Calculated properties

cubic palladium (Pd) in Fm-3m, No. 225, (111) surface, 20.1 Å thick by PET-OMat-S (machine-learned potential) -> surface energy 1.27 J/m²; vs observed: Pd (fcc, Fm-3m): mean surface energy = 2.1 J/m²
monoclinic Ti5NbN6 in C2/m, No. 12 by PBEsol -> shortest distance between two atoms 2.069 Å